[r2SCAN+rVV10] Pb5Ti6SnO18 (#99): formation energy per atom = -2.58 eV atom⁻¹
[r2SCAN+rVV10] LiAlHO (P2/m): ρ_calc = 1.87 g/cm³, E_hull (compound itself excluded from the hull) = 153 meV atom⁻¹, atomization energy per atom = 4.14 eV atom⁻¹
[r2SCAN] Er2LuC2 (#166): formation energy per atom = -0.50 eV atom⁻¹
[r2SCAN+U] Cr2GeO5 (#164): formation energy per atom = -1.97 eV atom⁻¹
[r2SCAN] Sr2LaSi (#129) (remark: the magnetic order is undecided): maximum local moment m_max = 0.09 Bohr magnetons, spontaneous magnetization = 0.04 T, absolute DOS spin polarization at E_F = 1 %
[r2SCAN] YSc2Ge (#62) (remark: the magnetic order is undecided): maximum local moment m_max = 0.48 Bohr magnetons, spontaneous magnetization = 0.00 T, absolute DOS spin polarization at E_F = 0.00 %
[r2SCAN+U] LaMnHfO5 (#7): theoretical bandgap energy = 1.49 eV
[r2SCAN] Co3MoN4 (#31): G = 43 GPa, elastic modulus = 116 GPa
[r2SCAN] Sr5O3 (#139): total magnetic moment per atom = 0.00 Bohr magnetons per atom
[r2SCAN] YMnZr2N4 (#160): ρ_calc = 6.18 g/cm³, E_hull (compound itself excluded from the hull) = 48 meV atom⁻¹, atomization energy per atom = 6.35 eV atom⁻¹, D(E_F) = 0.15 per eV per atom
[r2SCAN] ZnAuF3 (Pbca): V/N = 13.3 Å³ per atom
[r2SCAN] CuIr2O5 (#15): maximum local moment m_max = 0.58 Bohr magnetons, spontaneous magnetization = 0.00 T, absolute DOS spin polarization at E_F = 0.00 %, E(lowest non-FM order) − E(FM) = -13 meV per magnetic atom